GGA-PBEsol gives tetragonal SnTiBa2O6 (P4/mmm, tetragonal) (uniaxial [100] strain of +0.75%) a calculated minimum direct energy gap of 2.053 eV.
BLYP predicts that rhombohedral MgGeN2 (R3m, rhombohedral) has a bulk elastic modulus of 108 GPa.
r²SCAN gives tetragonal NbTa5Sb2 (P-4m2, tetragonal) a V/N of 18.4 Å³/atom.
MACE-MPA-0+D3(BJ) (machine-learned potential) predicts that In8Te3Se3S2 (P3m1) (remark: without LO-TO splitting) has a maximum zone-center phonon frequency (no LO-TO splitting) of 267 cm⁻¹.